alpha-aluminium oxide, Cd_Al, charge 0, spin 1/2, about C1 symmetry, nucleus: Al with 6 O at 1.84 to 1.97 Å, 1.89 Å from the atom with the most spin by DD-PBE0 on HSE06 geometries -> quadrupole coupling eQVzz/h of ²⁷Al -2.88 MHz, net spin on the atom (in its Voronoi cell) -0.004 electrons
wurtzite aluminium nitride, nearest-neighbor Nᵢ–Nᵢ pair, charge -1, spin 1/2, about C1 symmetry, nucleus: Al with 5 N at 1.93 to 2.04 Å, 2.04 Å from the atom with the most spin by r2SCAN on HSE06 geometries -> quadrupole coupling eQVzz/h of ²⁷Al -1.91 MHz, net spin on the atom (in its Voronoi cell) 0.014 electrons